## theta-phase CuAl2, (112)[1-10] symmetric tilt GB, Ti on Cu site, one solute atom per 0.83 nm²
RPBE results
remark: not checked against measurements; the fracture surfaces are metastable
Δ(2γ_int) per solute atom in the Rice-Wang model, solute at its most stable site on either fracture surface (negative = embrittling): 0.19 eV